[DFT (r2SCAN)] GeSi₉C₄ [Cm], +1% biaxial strain parallel to (100): maximum first-shell C–neighbour separation r_max = 2.069 Å, strain perpendicular to the (100) plane = -0.408 %